DFT results

r²SCAN gives a (101)-oriented surface of Al3Co7 [C2/m, No. 12] an electron work function of 4.82 eV.
r²SCAN gives a (001)-oriented surface of Al2Nb2GeSi [Pmma, No. 51] an electron work function of 3.96 eV.
r²SCAN predicts that a (0001)-oriented surface of ThBaS2 [R-3m, No. 166] has an electron work function of 2.47 eV.
r²SCAN predicts that a (11-20)-oriented surface of NiAs-type PdSb has an electron work function of 4.75 eV.
r²SCAN predicts that the (201) surface of TmRhGe [Pnma] has an electron work function of 3.70 eV.
r²SCAN gives a (100)-oriented surface of NaCl-type ScO an electron work function of 2.17 eV.
r²SCAN predicts that a (010)-oriented surface of TiSi [Cmcm, No. 63] has an electron work function of 3.48 eV.
r²SCAN predicts that a (001)-oriented surface of RhPd2Te3 [Pnma, No. 62] has an electron work function of 4.82 eV.
r²SCAN predicts that a (11-20)-oriented surface of AgCuNb [P-6m2, No. 187] has an electron work function of 4.76 eV.
r²SCAN gives the (21-30) surface of Hf2SiC [P63/mmc] an electron work function of 3.19 eV.
r²SCAN gives the (11-20) surface of Al5GeP4 [R3m] an electron work function of 4.76 eV.
r²SCAN+rVV10 gives the (001) surface of Sr2PdHO2 [Immm] an electron work function of 1.69 eV.
r²SCAN gives a (21-30)-oriented surface of W3TiHf2 [P63/mmc, No. 194] an electron work function of 3.74 eV.
r²SCAN gives the (11-22) surface of ThTc3B2 [P6/mmm] an electron work function of 3.75 eV.
r²SCAN gives a (112)-oriented surface of Au2RuTi2 [I4/mmm, No. 139] an electron work function of 4.14 eV.
r²SCAN gives a (21-1)-oriented surface of VTiLa2O6 [P21/c, No. 14] an electron work function of 2.88 eV.